ZnYMgCa (P4mm), (110)-oriented surface, 12.6 Å thin film
functional: HSE06
remark: doubtful: it includes the strain energy of another functional's geometry
surface energy σ: 0.82 J/m2

BiCaO<sub>2</sub>I (I4mm), (100)-oriented surface, 8.0 Å thin film
functional: HSE06
surface energy σ: 0.47 J/m2

Al<sub>2</sub>Rh<sub>3</sub>W (P4/mmm), (101)-oriented surface, 11.0 Å thin film
functional: r²SCAN+SOC
remark: doubtful: it includes the strain energy of another functional's geometry
surface energy σ: 2.62 J/m2

CoMoTiHf (F-43m), (110)-oriented surface, 8.8 Å thin film
functional: r2SCAN
surface energy σ: 2.42 J/m2

TaTiO<sub>4</sub> (P2/c), (001)-oriented surface, 10.0 Å thin film
functional: MACE-MPA-0 (machine-learned potential)
surface energy σ: 0.75 J/m2

Mg4La2IrRh (Amm2), (010) surface, 10.4 Å film
functional: r2SCAN
surface energy σ: 0.97 J/m2

CuMo (P4/mmm), (110)-oriented surface, 9.0 Å thin film
functional: LDA
surface energy σ: 2.91 J/m2

GaRuMg (Amm2), (100)-oriented surface, 6.3 Å thin film
functional: r2SCAN
surface energy σ: 1.44 J/m2

MgKSbCl<sub>6</sub> (P312), (11-20)-oriented surface, 13.4 Å thin film
functional: SCAN+rVV10
remark: doubtful: it includes the strain energy of another functional's geometry
surface energy σ: 0.24 J/m2

AgAuHf (P4/nmm), (100)-oriented surface, 8.6 Å thin film
functional: PBEsol
surface energy σ: 1.78 J/m2

CuNi<sub>3</sub>Y<sub>2</sub> (P6<sub>3</sub>/mmc), (10-10)-oriented surface, 8.8 Å thin film
functional: r²SCAN+rVV10
surface energy σ: 1.62 J/m2

Ni<sub>5</sub>Pd<sub>4</sub>Fe<sub>4</sub> (I4/m), (100)-oriented surface, 4.7 Å thin film
functional: r2SCAN
remark: doubtful: it includes the strain energy of another functional's geometry
surface energy σ: 2.05 J/m2